compound  symmetry  system  method  result
W5Cu  P4/mmm  -  r2SCAN  E_form 0.2 eV per atom
Ir2PtAl3  P4/mmm  at the lattice parameters of Co2PtAl3  r2SCAN  compression modulus 384 GPa
AgSn2Sb  R-3m  -1% biaxial strain in the (0001) plane  PBEsol  calculated energy band gap 0.0 eV
NiHf  R-3m  -  PBEsol  volume per atom 17 Å3/atom